{"formula": "HfIrGa5", "sg": "P4/mmm", "case": "(100) surface plane", "xc": "DFT (r2SCAN)", "surface energy σ [J m⁻²]": 0.94}
{"formula": "Ni2CuP2", "sg": "Cmcm", "xc": "DFT (r2SCAN)", "shear elastic modulus [GPa]": 49, "Young's modulus of elasticity [GPa]": 133}
{"formula": "LiOH·H2O", "sg": "C2221", "xc": "r²SCAN+rVV10", "calculated density [g cm⁻³]": 1.59, "signed distance to the hull of all other phases (positive above) [meV atom⁻¹]": 13, "cohesive energy [eV atom⁻¹]": 3.76, "observed": "LiOH(H2O) (C2/m): density = 1.51 g/cm³ (293 K)"}
{"formula": "Na2YIO6", "sg": "P21/c", "xc": "hybrid DFT (HSE06)", "calculated VBM–CBM gap [eV]": 4.77}
{"formula": "LiVO2(OH)2", "sg": "P21", "xc": "r²SCAN+rVV10", "formation energy from the elements [eV atom⁻¹]": -1.95}
{"formula": "GdAg8Cd3InSn3Te12S4", "sg": "Pm", "xc": "r²SCAN+rVV10", "volume per atom [Å³ per atom]": 31.1}
{"formula": "orthorhombic BaCl2", "xc": "DFT (r2SCAN)", "compression modulus [GPa]": 33, "observed": "bulk modulus = 47.2 GPa"}
{"formula": "CsTh2AsP2", "sg": "P-3m1", "case": "elements: metals", "xc": "r²SCAN+rVV10", "minimum site-exchange energy of two unlike atoms [eV]": 4.66}
{"formula": "La2Zn2O2Te2Se", "sg": "I-4m2", "xc": "DFT (r2SCAN)", "calculated density [g cm⁻³]": 6.07, "cohesive energy [eV atom⁻¹]": 4.74}
{"formula": "Bi2Sn2S5", "sg": "Pnma", "case": "(301) surface plane", "xc": "DFT (r2SCAN)", "remark": "perhaps lowered by a distortion", "surface energy σ [J m⁻²]": 0.21}
{"formula": "Y2MgZrO6", "sg": "P21/c", "xc": "hybrid DFT (HSE06)", "formation energy from the elements [eV atom⁻¹]": -3.46}
{"formula": "Hf4TaC4N", "sg": "I4/m", "xc": "DFT (r2SCAN)", "shear elastic modulus [GPa]": 210, "Young's modulus of elasticity [GPa]": 500}
{"formula": "CaSn2N2", "sg": "R-3m", "xc": "hybrid DFT (HSE06)", "calculated direct band gap [eV]": 1.92}
{"formula": "Y3Ni2Si3", "sg": "Cmcm", "case": "(010) surface, no spin", "xc": "DFT (r2SCAN)", "surface energy σ [J m⁻²]": 1.03}
{"formula": "NiCd2", "sg": "Fd-3m", "xc": "DFT (r2SCAN)", "volume per atom [Å³ per atom]": 16.9}
{"formula": "CaCrTeO6", "sg": "P-31c", "xc": "DFT (r2SCAN)", "volume per atom [Å³ per atom]": 12.5}